Simulation summary

PBE+D3(BJ) predicts that CuScCl4 in P2/m (on the lattice of CuInCl4) has a theoretical smallest direct gap of 0.588 eV. PBEsol predicts that Zr2N2O in I4/mmm (at 3 GPa) has an atomic volume of 17.2 Å³/atom. MACE-MPA-0 (machine-learned potential) predicts that ClNiPZn in I-4m2, tetragonal (remark: without LO-TO splitting) has a highest optical phonon frequency at Γ of 351 1/cm. r2SCAN predicts that HgTe$_{4}$Zn$_{3}$ in P3m1, trigonal (+3% biaxial strain in the (11-20) plane, other dimensions held) has a theoretical E$_{gap}$ of 0.49 eV. PBE gives ScAsSe2Te2 in P-6m2 (remark: doubtful) an average DOS within approximately ±0.2 eV of the Fermi level of 0.683 states/eV per atom. LDA predicts that Al$_{4}$C$_{2}$Sn in R3m, rhombohedral has an average DOS within approximately ±0.2 eV of the Fermi level of 0.219 states/eV per atom. PBE predicts that yttrium monoaluminate (YAlO$_{3}$) in R-3c, rhombohedral has a theoretical smallest direct gap of 5.084 eV. LDA predicts that BiIn$_{5}$Sb$_{4}$ in I-4m2, tetragonal has a theoretical E$_{gap}$ of 0.00 eV.